DFT results

crystal  functional  remark  segregation energy, E_seg, with respect to the most stable bulk site in Ru (negative for attraction) [eV]
Zn diffusing along the (10-11)[1-210] STGB of hcp Ru  r²SCAN  this method missed its lab check  -0.54